Formula & Case & Theory & Remark & Result \\
\hline
pair of neutral Cr and Xe atoms in vacuum & lowest electronic state found, head-on collision, by centre-of-mass energy & scalar-relativistic LDA & not checked against measurements & turning-point distance for a collision energy of 1000 eV 0.617 angstrom; turning-point distance for a collision energy of 3000 eV 0.4392 angstrom \\
pair of neutral V and Pb atoms in vacuum & lowest electronic state found, head-on collision, by centre-of-mass energy & scalar-relativistic r²SCAN & not checked against measurements; r2SCAN's free V atom has a configuration that isn't the lowest in CCSD(T); lacks spin-orbit coupling, which matters here & turning-point distance for a collision energy of 1 eV 2.052 angstrom; turning-point distance for a collision energy of 3 eV 1.923 angstrom; turning-point distance for a collision energy of 10 eV 1.706 angstrom; turning-point distance for a collision energy of 30 eV 1.453 angstrom; turning-point distance for a collision energy of 100 eV 1.161 angstrom \\
pair of neutral Si and Sc atoms in vacuum & lowest electronic state found, head-on collision, by centre-of-mass energy & scalar-relativistic r²SCAN & not checked against measurements & turning-point distance for a collision energy of 1 eV 1.743 angstrom; turning-point distance for a collision energy of 3 eV 1.640 angstrom; turning-point distance for a collision energy of 10 eV 1.431 angstrom; turning-point distance for a collision energy of 30 eV 1.196 angstrom; turning-point distance for a collision energy of 100 eV 0.936 angstrom; turning-point distance for a collision energy of 300 eV 0.668 angstrom \\
an isolated pair of neutral Li and I atoms & lowest electronic state found, head-on collision, by centre-of-mass energy & scalar-relativistic r²SCAN & not checked against measurements & turning-point distance for a collision energy of 1 eV 1.632 angstrom; turning-point distance for a collision energy of 3 eV 1.543 angstrom; turning-point distance for a collision energy of 10 eV 1.345 angstrom; turning-point distance for a collision energy of 30 eV 1.069 angstrom; turning-point distance for a collision energy of 100 eV 0.773 angstrom; turning-point distance for a collision energy of 300 eV 0.547 angstrom \\
pair of neutral Mg and Tl atoms in vacuum & lowest electronic state found, head-on collision, by centre-of-mass energy & scalar-relativistic CCSD(T) & not checked against measurements & turning-point distance for a collision energy of 1000 eV 0.564 angstrom \\
an isolated pair of neutral Ne and Fe atoms & lowest electronic state found, head-on collision, by centre-of-mass energy & scalar-relativistic CCSD(T) & not checked against measurements & turning-point distance for a collision energy of 1 eV 1.964 angstrom; turning-point distance for a collision energy of 3 eV 1.610 angstrom; turning-point distance for a collision energy of 10 eV 1.329 angstrom; turning-point distance for a collision energy of 30 eV 1.088 angstrom; turning-point distance for a collision energy of 100 eV 0.819 angstrom; turning-point distance for a collision energy of 300 eV 0.590 angstrom \\
pair of neutral Ru and Lu atoms in vacuum & lowest electronic state found, head-on collision, by centre-of-mass energy & scalar-relativistic r²SCAN & not checked against measurements & turning-point distance for a collision energy of 1 eV 1.693 angstrom; turning-point distance for a collision energy of 3 eV 1.636 angstrom; turning-point distance for a collision energy of 10 eV 1.516 angstrom; turning-point distance for a collision energy of 30 eV 1.355 angstrom; turning-point distance for a collision energy of 100 eV 1.136 angstrom; turning-point distance for a collision energy of 300 eV 0.927 angstrom \\
pair of neutral Tc and Te atoms in vacuum & lowest electronic state found, head-on collision, by centre-of-mass energy & scalar-relativistic ωB97M-V & not checked against measurements & turning-point distance for a collision energy of 1 eV 1.972 angstrom; turning-point distance for a collision energy of 3 eV 1.893 angstrom; turning-point distance for a collision energy of 10 eV 1.727 angstrom; turning-point distance for a collision energy of 30 eV 1.512 angstrom; turning-point distance for a collision energy of 100 eV 1.230 angstrom; turning-point distance for a collision energy of 300 eV 0.965 angstrom \\
pair of neutral B and C atoms in vacuum & lowest electronic state found, head-on collision, by centre-of-mass energy & scalar-relativistic Hartree-Fock & not checked against measurements & turning-point distance for a collision energy of 1000 eV 0.1772 angstrom; turning-point distance for a collision energy of 3000 eV 0.0879 angstrom \\
an isolated pair of neutral Na and Fe atoms & lowest electronic state found, head-on collision, by centre-of-mass energy & scalar-relativistic PBE0 & not checked against measurements & turning-point distance for a collision energy of 1 eV 1.914 angstrom; turning-point distance for a collision energy of 3 eV 1.677 angstrom; turning-point distance for a collision energy of 10 eV 1.382 angstrom; turning-point distance for a collision energy of 30 eV 1.121 angstrom; turning-point distance for a collision energy of 100 eV 0.855 angstrom; turning-point distance for a collision energy of 300 eV 0.614 angstrom \\
pair of neutral Sc and As atoms in vacuum & lowest electronic state found, head-on collision, by centre-of-mass energy & scalar-relativistic LDA & not checked against measurements & turning-point distance for a collision energy of 1000 eV 0.532 angstrom; turning-point distance for a collision energy of 3000 eV 0.3673 angstrom \\
pair of neutral F and Ir atoms in vacuum & lowest electronic state found, head-on collision, by centre-of-mass energy & scalar-relativistic CCSD(T) & not checked against measurements; lacks spin-orbit coupling, which matters here & turning-point distance for a collision energy of 1 eV 1.434 angstrom; turning-point distance for a collision energy of 3 eV 1.385 angstrom; turning-point distance for a collision energy of 10 eV 1.278 angstrom; turning-point distance for a collision energy of 30 eV 1.124 angstrom; turning-point distance for a collision energy of 100 eV 0.906 angstrom; turning-point distance for a collision energy of 300 eV 0.703 angstrom \\
an isolated pair of neutral Ar and Os atoms & lowest electronic state found, head-on collision, by centre-of-mass energy & scalar-relativistic CCSD(T) & not checked against measurements & turning-point distance for a collision energy of 300 eV 0.840 angstrom; turning-point distance for a collision energy of 1000 eV 0.605 angstrom \\
pair of neutral C and Sr atoms in vacuum & lowest electronic state found, head-on collision, by centre-of-mass energy & scalar-relativistic PBE0 & not checked against measurements & turning-point distance for a collision energy of 1 eV 1.638 angstrom; turning-point distance for a collision energy of 3 eV 1.495 angstrom; turning-point distance for a collision energy of 10 eV 1.276 angstrom; turning-point distance for a collision energy of 30 eV 1.059 angstrom; turning-point distance for a collision energy of 100 eV 0.824 angstrom; turning-point distance for a collision energy of 300 eV 0.601 angstrom \\
pair of neutral Si and Co atoms in vacuum & lowest electronic state found, head-on collision, by centre-of-mass energy & scalar-relativistic ωB97M-V & not checked against measurements & turning-point distance for a collision energy of 1 eV 1.598 angstrom; turning-point distance for a collision energy of 3 eV 1.510 angstrom; turning-point distance for a collision energy of 10 eV 1.332 angstrom; turning-point distance for a collision energy of 30 eV 1.115 angstrom; turning-point distance for a collision energy of 100 eV 0.878 angstrom; turning-point distance for a collision energy of 300 eV 0.672 angstrom \\
an isolated pair of neutral S and K atoms & lowest electronic state found, head-on collision, by centre-of-mass energy & scalar-relativistic PBE0 & not checked against measurements & turning-point distance for a collision energy of 1000 eV 0.4448 angstrom; turning-point distance for a collision energy of 3000 eV 0.285 angstrom \\
pair of neutral H and Xe atoms in vacuum & lowest electronic state found, head-on collision, by centre-of-mass energy & scalar-relativistic Hartree-Fock & not checked against measurements & turning-point distance for a collision energy of 1 eV 2.021 angstrom; turning-point distance for a collision energy of 3 eV 1.556 angstrom; turning-point distance for a collision energy of 10 eV 1.137 angstrom; turning-point distance for a collision energy of 30 eV 0.845 angstrom; turning-point distance for a collision energy of 100 eV 0.570 angstrom; turning-point distance for a collision energy of 300 eV 0.3688 angstrom \\
pair of neutral Al and W atoms in vacuum & lowest electronic state found, head-on collision, by centre-of-mass energy & scalar-relativistic CCSD(T) & not checked against measurements; lacks spin-orbit coupling, which matters here & turning-point distance for a collision energy of 1 eV 1.942 angstrom; turning-point distance for a collision energy of 3 eV 1.809 angstrom; turning-point distance for a collision energy of 10 eV 1.573 angstrom; turning-point distance for a collision energy of 30 eV 1.311 angstrom; turning-point distance for a collision energy of 100 eV 1.034 angstrom \\
an isolated pair of neutral Cr and Bi atoms & lowest electronic state found, head-on collision, by centre-of-mass energy & scalar-relativistic PBE0 & not checked against measurements & turning-point distance for a collision energy of 300 eV 0.903 angstrom; turning-point distance for a collision energy of 1000 eV 0.659 angstrom; turning-point distance for a collision energy of 3000 eV 0.4753 angstrom \\
an isolated pair of neutral C and Xe atoms & lowest electronic state found, head-on collision, by centre-of-mass energy & scalar-relativistic CCSD(T) & not checked against measurements & turning-point distance for a collision energy of 1000 eV 0.4406 angstrom; turning-point distance for a collision energy of 3000 eV 0.2776 angstrom \\
pair of neutral Li and Sb atoms in vacuum & lowest electronic state found, head-on collision, by centre-of-mass energy & scalar-relativistic MP2 & not checked against measurements & turning-point distance for a collision energy of 1 eV 1.868 angstrom; turning-point distance for a collision energy of 3 eV 1.681 angstrom; turning-point distance for a collision energy of 10 eV 1.340 angstrom; turning-point distance for a collision energy of 30 eV 1.036 angstrom; turning-point distance for a collision energy of 100 eV 0.761 angstrom; turning-point distance for a collision energy of 300 eV 0.534 angstrom \\
pair of neutral H and Cr atoms in vacuum & lowest electronic state found, head-on collision, by centre-of-mass energy & scalar-relativistic r²SCAN & not checked against measurements & turning-point distance for a collision energy of 1000 eV 0.1474 angstrom; turning-point distance for a collision energy of 3000 eV 0.0715 angstrom \\
pair of neutral I and Au atoms in vacuum & lowest electronic state found, head-on collision, by centre-of-mass energy & scalar-relativistic r²SCAN & not checked against measurements & turning-point distance for a collision energy of 1000 eV 0.774 angstrom; turning-point distance for a collision energy of 3000 eV 0.570 angstrom \\
pair of neutral H and Rb atoms in vacuum & lowest electronic state found, head-on collision, by centre-of-mass energy & scalar-relativistic MP2 & not checked against measurements; less sure, as one determinant describes the pair poorly & turning-point distance for a collision energy of 30 eV 0.764 angstrom \\